1. Mn2FeCo (No. 216): r²SCAN Mn 3d orbital occupancy per atom 5.6, barycentre of the filled part of the Mn 3d band referenced to the Fermi energy -3.25 eV, Fe 3d orbital occupancy per atom 6.7, barycentre of the filled part of the Fe 3d band referenced to the Fermi energy -3.31 eV, Co 3d orbital occupancy per atom 7.8, barycentre of the filled part of the Co 3d band referenced to the Fermi energy -2.54 eV
2. C10H12N2O11S2U (P-1): r²SCAN+rVV10 S 3p orbital occupancy per atom 1.2, centre of gravity of the occupied S 3p states with respect to the top of the valence band -5.95 eV
3. Ag2AuZn (P4/mmm): r²SCAN Ag 4d orbital occupancy per atom 9.9, barycentre of the filled part of the Ag 4d band referenced to the Fermi energy -5.05 eV, Au 5d orbital occupancy per atom 9.8, barycentre of the filled part of the Au 5d band referenced to the Fermi energy -4.76 eV, Zn 3d orbital occupancy per atom 10, barycentre of the filled part of the Zn 3d band referenced to the Fermi energy -7.76 eV
4. Lu3Mn3Ga2Si (No. 189): r²SCAN Lu 5d orbital occupancy per atom 2.3, barycentre of the filled part of the Lu 5d band referenced to the Fermi energy -2.28 eV, Lu 4f orbital occupancy per atom 14, barycentre of the filled part of the Lu 4f band referenced to the Fermi energy -4.70 eV, Mn 3d orbital occupancy per atom 5.5, barycentre of the filled part of the Mn 3d band referenced to the Fermi energy -3.08 eV
5. MnFeCoSi (No. 216): r²SCAN Si 3p orbital occupancy per atom 3.2, barycentre of the filled part of the Si 3p band referenced to the Fermi energy -4.67 eV
6. Ca2GaSnN (No. 11): r²SCAN Ga 4s orbital occupancy per atom 1.1, barycentre of the filled part of the Ga 4s band referenced to the Fermi energy -7.57 eV, Ga 4p orbital occupancy per atom 2.0, barycentre of the filled part of the Ga 4p band referenced to the Fermi energy -3.87 eV, Sn 5s orbital occupancy per atom 1.4, barycentre of the filled part of the Sn 5s band referenced to the Fermi energy -7.46 eV
7. Pd8P (No. 139): r²SCAN Pd 4d orbital occupancy per atom 9.3, barycentre of the filled part of the Pd 4d band referenced to the Fermi energy -2.66 eV, P 3p orbital occupancy per atom 3.3, barycentre of the filled part of the P 3p band referenced to the Fermi energy -5.00 eV
8. Tm6Ni2Sn (No. 71): r²SCAN Sn 5p orbital occupancy per atom 3.1, barycentre of the filled part of the Sn 5p band referenced to the Fermi energy -2.62 eV
9. Ti6MoAl5 (No. 65): r²SCAN Ti 3d orbital occupancy per atom 3.0, barycentre of the filled part of the Ti 3d band referenced to the Fermi energy -1.80 eV, Mo 4d orbital occupancy per atom 5.4, barycentre of the filled part of the Mo 4d band referenced to the Fermi energy -2.09 eV, Al 3p orbital occupancy per atom 2.4, barycentre of the filled part of the Al 3p band referenced to the Fermi energy -3.08 eV
10. Sr2Ni3AgAs4 (No. 115): r²SCAN As 4p orbital occupancy per atom 4.1, barycentre of the filled part of the As 4p band referenced to the Fermi energy -3.52 eV
11. Li2Mg2NiPtIn2 (P-4m2): r²SCAN In 5p orbital occupancy per atom 3.0, barycentre of the filled part of the In 5p band referenced to the Fermi energy -2.71 eV
12. BaIr2In8 (No. 12): r²SCAN In 5p orbital occupancy per atom 2.0, barycentre of the filled part of the In 5p band referenced to the Fermi energy -3.31 eV
13. SrS2 (No. 15): r²SCAN+rVV10 S 3p orbital occupancy per atom 4.8, centre of gravity of the occupied S 3p states with respect to the top of the valence band -2.55 eV
14. La2AgAl3 (No. 69): r²SCAN La 5d orbital occupancy per atom 2.2, barycentre of the filled part of the La 5d band referenced to the Fermi energy -1.80 eV, La 4f orbital occupancy per atom 0.1, barycentre of the filled part of the La 4f band referenced to the Fermi energy -1.35 eV, Ag 4d orbital occupancy per atom 9.7, barycentre of the filled part of the Ag 4d band referenced to the Fermi energy -5.11 eV
15. Li4MnV3(PO4)4 (No. 6): r²SCAN+U O 2p orbital occupancy per atom 5.1, centre of gravity of the occupied O 2p states with respect to the top of the valence band -5.85 eV
16. Ag4Au4Bi (No. 139): r²SCAN Ag 4d orbital occupancy per atom 9.9, barycentre of the filled part of the Ag 4d band referenced to the Fermi energy -4.73 eV, Au 5d orbital occupancy per atom 9.8, barycentre of the filled part of the Au 5d band referenced to the Fermi energy -4.31 eV, Bi 6s orbital occupancy per atom 1.9, barycentre of the filled part of the Bi 6s band referenced to the Fermi energy -11.09 eV
17. MnC4H4O4·4H2O (No. 2): r²SCAN+U+rVV10 Mn 3d orbital occupancy per atom 5.1, centre of gravity of the occupied Mn 3d states with respect to the top of the valence band -1.89 eV, H 1s orbital occupancy per atom 0.5, centre of gravity of the occupied H 1s states with respect to the top of the valence band -6.63 eV, C 2p orbital occupancy per atom 2.3, centre of gravity of the occupied C 2p states with respect to the top of the valence band -5.61 eV
18. Tl2BiAuCl6 (No. 1): r²SCAN+rVV10 Tl 6s orbital occupancy per atom 2.0, centre of gravity of the occupied Tl 6s states with respect to the top of the valence band -3.63 eV, Tl 6p orbital occupancy per atom 0.8, Bi 6s orbital occupancy per atom 2.0, centre of gravity of the occupied Bi 6s states with respect to the top of the valence band -9.33 eV, Bi 6p orbital occupancy per atom 1.8
19. Y2MgGa3 (No. 69): r²SCAN Y 4d orbital occupancy per atom 2.3, barycentre of the filled part of the Y 4d band referenced to the Fermi energy -1.92 eV, Ga 4s orbital occupancy per atom 1.1, barycentre of the filled part of the Ga 4s band referenced to the Fermi energy -6.76 eV, Ga 4p orbital occupancy per atom 2.5, barycentre of the filled part of the Ga 4p band referenced to the Fermi energy -2.55 eV
20. LaAg2IrO6 (No. 14): r²SCAN Ir 5d orbital occupancy per atom 6.0, barycentre of the filled part of the Ir 5d band referenced to the Fermi energy -5.31 eV, O 2p orbital occupancy per atom 4.8, barycentre of the filled part of the O 2p band referenced to the Fermi energy -3.29 eV
21. Ag2GeTeO6 (R3): r²SCAN Te 5s orbital occupancy per atom 0.8, centre of gravity of the occupied Te 5s states with respect to the top of the valence band -10.61 eV, Te 5p orbital occupancy per atom 1.3, centre of gravity of the occupied Te 5p states with respect to the top of the valence band -6.30 eV, O 2p orbital occupancy per atom 5.0, centre of gravity of the occupied O 2p states with respect to the top of the valence band -3.68 eV
22. Ca3Ir3Ge8 (No. 12): r²SCAN Ir 5d orbital occupancy per atom 8.2, barycentre of the filled part of the Ir 5d band referenced to the Fermi energy -2.98 eV, Ge 4s orbital occupancy per atom 1.5, barycentre of the filled part of the Ge 4s band referenced to the Fermi energy -8.74 eV, Ge 4p orbital occupancy per atom 2.9, barycentre of the filled part of the Ge 4p band referenced to the Fermi energy -3.75 eV
23. La2CuAg3Sn4 (No. 115): r²SCAN La 5d orbital occupancy per atom 2.1, barycentre of the filled part of the La 5d band referenced to the Fermi energy -2.09 eV, La 4f orbital occupancy per atom 0.2, barycentre of the filled part of the La 4f band referenced to the Fermi energy -1.39 eV, Cu 3d orbital occupancy per atom 9.7, barycentre of the filled part of the Cu 3d band referenced to the Fermi energy -2.93 eV
24. MgMn3F8 (Pm-3m): r²SCAN+U Mn 3d orbital occupancy per atom 5.1, centre of gravity of the occupied Mn 3d states with respect to the top of the valence band -1.42 eV, F 2p orbital occupancy per atom 5.8, centre of gravity of the occupied F 2p states with respect to the top of the valence band -4.02 eV
25. LaMnO3 (No. 15): r²SCAN+U O 2p orbital occupancy per atom 4.9, barycentre of the filled part of the O 2p band referenced to the Fermi energy -4.26 eV
26. BaAcInS4 (No. 11): r²SCAN+rVV10 Ba 5p orbital occupancy per atom 6.0, centre of gravity of the occupied Ba 5p states with respect to the top of the valence band -12.55 eV, In 5s orbital occupancy per atom 0.9, centre of gravity of the occupied In 5s states with respect to the top of the valence band -6.78 eV, In 5p orbital occupancy per atom 1.7, Ac 6d orbital occupancy per atom 1.7
27. MoFe3 (No. 123): r²SCAN Mo 4d orbital occupancy per atom 5.4, barycentre of the filled part of the Mo 4d band referenced to the Fermi energy -2.60 eV, Fe 3d orbital occupancy per atom 6.7, barycentre of the filled part of the Fe 3d band referenced to the Fermi energy -2.48 eV
28. K3Pu2TiS6 (No. 12): r²SCAN K 3p orbital occupancy per atom 6.0, centre of gravity of the occupied K 3p states with respect to the top of the valence band -14.55 eV, Pu 6d orbital occupancy per atom 2.0, Pu 5f orbital occupancy per atom 5.3, centre of gravity of the occupied Pu 5f states with respect to the top of the valence band -0.79 eV, Ti 3d orbital occupancy per atom 2.5
29. Ba2Ag4Zn3Al (No. 115): r²SCAN Ba 5p orbital occupancy per atom 6.0, barycentre of the filled part of the Ba 5p band referenced to the Fermi energy -13.79 eV, Ag 4d orbital occupancy per atom 9.9, barycentre of the filled part of the Ag 4d band referenced to the Fermi energy -5.13 eV, Zn 3d orbital occupancy per atom 10, barycentre of the filled part of the Zn 3d band referenced to the Fermi energy -7.48 eV
30. Cu3InO6 (No. 65): r²SCAN O 2p orbital occupancy per atom 4.9, centre of gravity of the occupied O 2p states with respect to the top of the valence band -3.30 eV
31. Mg5Rh2Au (No. 55): r²SCAN Rh 4d orbital occupancy per atom 9.0, barycentre of the filled part of the Rh 4d band referenced to the Fermi energy -1.98 eV, Au 5d orbital occupancy per atom 9.8, barycentre of the filled part of the Au 5d band referenced to the Fermi energy -5.51 eV
32. C16H12F3N3O3S (No. 2): r²SCAN+rVV10 C 2p orbital occupancy per atom 2.7, centre of gravity of the occupied C 2p states with respect to the top of the valence band -5.05 eV, H 1s orbital occupancy per atom 0.7, centre of gravity of the occupied H 1s states with respect to the top of the valence band -5.96 eV, O 2p orbital occupancy per atom 4.9, centre of gravity of the occupied O 2p states with respect to the top of the valence band -2.94 eV